Computed values

compound, symmetry, method, computed widest gap near the Fermi level [eV], computed gap between filled and empty levels [eV]
monoclinic Cd₂Zn₅S₇, Cm, HSE06, 2.800, 2.800
monoclinic InAl₇N₈, Pm, HSE06, 4.001, 4.001